Calculated properties

According to r2SCAN, Ba<sub>8</sub>LaRh<sub>7</sub>F<sub>40</sub> in P-1 has a net spin moment of 0.00 μB per atom.
At the r2SCAN+rVV10 level, a (20-3) slab of Sn<sub>16</sub>(AsF<sub>3</sub>)(BF<sub>4</sub>)<sub>7</sub>F<sub>25</sub> in Cm shows a surface formation energy of 0.22 J/m^2.
According to RPBE, a (011) slab of Hf<sub>3</sub>Mn<sub>2</sub>Ga<sub>6</sub> in Pmmn has a RPBE adsorption energy of N of -1.21 eV.
At the r2SCAN level, ScRuZn<sub>2</sub> in I4/mmm shows a shear modulus μ of 49 GPa and a Young's modulus of 132 GPa.
According to r2SCAN, a neutral Pt vacancy defect (Vac<sub>Pt</sub>) in Li<sub>2</sub>PtIn in F-43m has a M<sub>tot</sub>(with vacancy) − M<sub>tot</sub>(pristine) of 0.00 μ_B.
According to r2SCAN, ThZr<sub>3</sub>N in P2<sub>1</sub> (spin-restricted) has a formation energy from the elements of -0.74 eV per atom.
At the r2SCAN+rVV10 level, CaThSb<sub>2</sub> in R-3m shows a density of 6.56 g cm⁻³, an energy relative to competing phases of -32 meV per atom and a cohesive energy of the solid of 4.74 eV per atom.
At the r2SCANh level, Ti12Sn3O30(NO2) in C2 shows a computed E<sub>gap</sub> of 2.51 eV.